At the r2SCAN-D4/SMD//B3LYP-D4 level, H3PO4-assisted hydrolysis of the Si–O bond in the SiO2 cluster model Si(OH)3-OSiH3 in aqueous solution (1 M etchant, 3 more waters treated explicitly, associative channel, distinct from the lowest-lying path found) (remark: this method missed its lab check) shows a Gibbs free energy barrier at 25 °C (largest rise from the reactants or any preceding minimum) of 73.7 kJ/mol. According to ωB97M-V/C-PCM//B3LYP-D4, Si-F bond cleavage in Si(SiH3)3-F (cluster model of halogen-etched Si) by aqueous OH⁻ (with 6 extra explicit water molecules and 1 M etchant, via an associative route) (remark: this method missed its lab check; rough, as its top isn't a saddle) has a Gibbs free energy barrier at 25 °C (largest rise from the reactants or any preceding minimum) of 20.9 kJ/mol and a log₁₀(k_TST/s⁻¹) per bond (25 °C, [etchant] = 1 M) of 9.1. At the ωB97M-V/C-PCM//B3LYP-D4 level, the aqueous-phase scission of the Si-C linkage by HF in the Si(OSiH3)3-CH3 cluster representing a low-κ SiCOH dielectric (direct reaction in 1 M etchant without forming an adduct, 3 extra explicit solvent waters) (remark: this method missed its lab check) shows a Gibbs free energy barrier at 25 °C (largest rise from the reactants or any preceding minimum) of 182.0 kJ/mol and a log₁₀(k_TST/s⁻¹) per bond (25 °C, [etchant] = 1 M) of -19.1. According to r2SCAN-D4/SMD//B3LYP-D4, the wet-etch step in which HF and H3O⁺ in water jointly break the Ge-O bond of the GeO2 cluster model Ge(OH)3-OGeH3 (explicit solvation by 3 extra waters, 1 molar etchant in preassociated form, associative channel) (remark: this method missed its lab check) has a Gibbs free energy barrier at 25 °C (largest rise from the reactants or any preceding minimum) of 31.0 kJ/mol and a common logarithm of the transition-state theory (TST) rate per bond per second with 1 molar pre-associated etchant at 25 °C of 7.4.